Simulation summary

When the recoil ejection of Zn from the surface of bare wurtzite ZnO(10-10) (kick 50° from the outward normal at a random open azimuth to the Zn atom, which has 3 Zn-O bonds to the surface and lies 0.34 Å below the highest atom, 1.34 nm² cell at 0 K) is calculated with DFT-r2SCAN, the mean zinc-oxygen bond length to the surface before the kick is 1.90 Å, the net atomic charge from Bader analysis of the Zn atom about to be kicked is 1.22 e and the mean partial charge from Bader analysis on the oxygen attached to it before momentum transfer is -1.24 e.